## orthorhombic CoPd₅ (Cmmm), (100) face, 3.8 Å thin film
PBEsol results
vacuum work function: 5.06 eV

## As₂HfNi, (100) film, approximately 10 Å thick, indexed in the unit cell of the ordered structure
LDA results
vacuum work function: 4.68 eV

## Ti6Sn2O (Fm-3m), (111) surface, 9.5 Å film
r²SCAN+D3(BJ) results
vacuum work function: 4.28 eV

## Pd5Se4 (P21/c), (010) surface, 9.2 Å film
PBEsol results
vacuum work function: 4.93 eV

## orthorhombic IrO₄Ti (Pmn2₁), (010) face, 9.1 Å thin film
PBEsol results
vacuum work function: 6.01 eV

## Hf3ZrSeTe7, sheet
BEEF-vdW results
vacuum work function: 4.98 eV

## Ti3Cu2O (P4132), (001) surface, 10.0 Å film
BEEF-vdW results
vacuum work function: 3.99 eV

## cubic Cr₂VW (Fm3̄m), (110) face, 8.3 Å thin film
PBEsol results
vacuum work function: 4.88 eV

## NiS₂ (nickel disulfide), (100) film, ~9 Å thick, outermost S replaced by Te
HSE06 results
vacuum work function: 4.50 eV

## hexagonal Co₃Ru (P6̄m2), (112̄0) face, 6.4 Å thin film
PBEsol results
vacuum work function: 4.54 eV

## orthorhombic AgAl₄Co₂Ni (Cmmm), (100) face, 6.0 Å thin film
PBEsol results
vacuum work function: 3.93 eV

## Mg2PdAu6 (C2/m), (010) surface, 7.9 Å film
vdW-DF3-opt1 results
vacuum work function: 4.69 eV

## HfPd₂Pt, (100) film, thickness ≈ 10 Å, indexed as {110} in the underlying tetragonal cell, Cu substituted for the outermost Pd
PBEsol results
vacuum work function: 4.26 eV

## Ag₂GaS₄Sr, (100) film, roughly 10 angstroms thick, using the ordered phase's crystallographic axes, outermost sulfur atoms replaced by oxygen
HSE06 results
vacuum work function: 5.49 eV

## half-Heusler NiSbTi, (110) face, 6.2 Å thin film
r²SCAN results
vacuum work function: 4.33 eV

## monoclinic Au₃CuPd₂Sn₆ (C2/m), (110) face, 12.3 Å thin film
r²SCAN+SOC results
vacuum work function: 4.47 eV